- orthorhombic AcLaBa2O4Cl2 (Amm2, no. 38): hybrid DFT (HSE06) computed minimum direct energy gap 4.542 eV
- tetragonal BePb3S4 (P4/mmm, no. 123): DFT (r2SCAN) effective mass of electrons 0.48 m₀
- CdHgZn2S4 (Fmm2): DFT (r2SCAN) computed bandgap 1.40 eV
- tetragonal Ni2MnMgN (P4/mmm, no. 123): PBEsol+DMFT highest long-lived on-site d-electron moment in the paramagnetic (PM) phase 2.831 μB, largest equal-time local magnetic moment of any d shell 3.125 μB